{"compound": "Cd6SSe5", "space_group": "Cmmm", "system": "neutral Cd vacancy (site 2 of 4), 24-atom cell", "method": "DFT (r2SCAN)", "mean outward NN displacement Δr around the defect [angstrom]": 0.128, "largest atomic shift in the host crystal [angstrom]": 0.186}
{"compound": "intermetallic V₂MoMn", "space_group": "Fm3̄m, No. 225", "system": "(110) slab, 4.2 Å film", "method": "PET-OMat-S (machine-learned potential)", "γ_surf [J m-2]": 2.6}
{"compound": "intermetallic ScZrZn₂", "space_group": "Fm3̄m, No. 225", "system": "neutral scandium vacancy, 32-atom cell", "method": "hybrid DFT (HSE06)", "D(E) averaged from about 0.4 eV below to about 0.4 eV above EF [states/eV per atom]": 0.613}
{"compound": "In4P2AsSb", "space_group": "P-4m2", "system": "Ge substituting for Sb, 1 in 4", "method": "hybrid DFT (HSE06)", "remark": "doubtful", "net μ_spin per cell [Bohr magnetons]": 1}
{"compound": "Ir2B3", "space_group": "P63/mmc", "system": "(10-10) surface, 10.7 Å film", "method": "hybrid DFT (HSE06)", "theoretical bandgap energy [eV]": 0.0}
{"compound": "titanium germanide (Ti₂Ge)", "space_group": "P4/nmm, No. 129", "system": "hafnium replacing titanium (5-fold site), 1 in 16", "method": "DFT (r2SCAN)", "D(E) averaged from about 0.4 eV below to about 0.4 eV above EF [states/eV per atom]": 0.835}
{"compound": "intermetallic NbIrZn", "space_group": "P6̄2m, No. 189", "system": "gallium replacing zinc, 1 in 9", "method": "DFT (r2SCAN)", "D(E) averaged from about 0.4 eV below to about 0.4 eV above EF [states/eV per atom]": 0.641}
{"compound": "BaZrP2", "space_group": "R-3m", "system": "neutral Zr vacancy, 28-atom cell", "method": "TM", "remark": "doubtful: the average over energy may be far from the value at the Fermi level itself, and can even change the other way", "D(E) averaged from about 0.4 eV below to about 0.4 eV above EF [states/eV per atom]": 0.507}
{"compound": "rubidium sodium manganese fluoride (Rb₂NaMnF₆)", "space_group": "I4/mmm, No. 139", "system": "zinc replacing manganese, 1 in 4", "method": "DD-RSH-CAM", "remark": "doubtful: the k-points may have missed a band edge, or a crossing of bands", "theoretical HOMO-LUMO energy gap ΔEHL [eV]": 0.456}
{"compound": "yttrium ruthenium rhodium carbide (YRuRh₂C)", "space_group": "Cmmm, No. 65", "system": "silver replacing rhodium, 1 in 12", "method": "DFT-PBEsol", "substitutional energy [eV]": 1.5}
{"compound": "Ba4PoI4", "space_group": "C2/m", "system": "Te substituting for I (5-fold site), 1 in 12", "method": "r2SCAN+SOC", "D(E) averaged from about 0.4 eV below to about 0.4 eV above EF [states/eV per atom]": 0.445}
{"compound": "copper molybdenum selenide (Cu₂MoSe₄)", "space_group": "I4̄2m, No. 121", "system": "freestanding sheet, 3 layers", "method": "HSE12s", "theoretical bandgap energy [eV]": 1.6}
{"compound": "magnesium nickel phosphide (MgNi₂P₂)", "space_group": "I4/mmm, No. 139", "system": "aluminum replacing nickel, 1 in 10", "method": "DFT-PBEsol", "D(E) averaged from about 0.4 eV below to about 0.4 eV above EF [states/eV per atom]": 0.331}
{"compound": "CaAuBi", "space_group": "F-43m", "method": "r2SCAN-L", "D(E) averaged from about 0.2 eV below to about 0.2 eV above EF [states/eV per atom]": 0.114}
{"compound": "palladium copper antimonide (PdCu₄Sb)", "space_group": "F4̄3m, No. 216", "system": "neutral antimony-on-palladium antisite, 24-atom cell", "method": "rev-vdW-DF2", "D(E) averaged from about 0.4 eV below to about 0.4 eV above EF [states/eV per atom]": 0.307}
{"compound": "In₆NP₅", "space_group": "P3m1, No. 156", "system": "neutral oxygen interstitial, 36-atom cell, from the pure elements", "method": "r2SCAN+D4", "E_form [eV]": -1.2}